Q: What does RPBE ΔSCF on r2SCAN+rVV10 geometries give for a surface Co atom (bonded to 9 Co, and to C of the adsorbate; 0.1 Å above the adsorbate-free surface's top heavy atom; one of 3 alike) beside the adsorbed product of the step GaMe3 → GaMe2* + Me* on adsorbate-free Co (0001) facet (adsorption density 1.19 nm⁻²) (remark: its lab check passed, but had no case like this; its calibration, in a metal, may not carry over; the product may have lower forms; about the mean of a spin-split line)?
A: The Co 2p3/2 binding energy (referenced to the Fermi level, calibrated to one measured line) is 778.16 eV.